Computed values

| Crystal | Case | Theory | Remark | Mo 3d5/2 core-electron binding energy (CEBE) from E_F on a scale anchored to one measured line [eV] | ΔBE(Mo 3d5/2) vs. the substrate peak [eV] |
|---|---|---|---|---|---|
| Mo(110) with one threefold-site O atom per two top-layer Mo atoms (2×1 periodicity) | surface Mo atom (bonded to H, O and 10 Mo; 1.1 Å below the adsorbate-free surface's top heavy atom) beside intact adsorbed GeH4, coverage 0.89 per nm² | RPBE ΔSCF on r2SCAN+rVV10 geometries | its lab check passed, but had no case like this; at best metastable, as a reacted form is lower | 228.01 | 0.11 |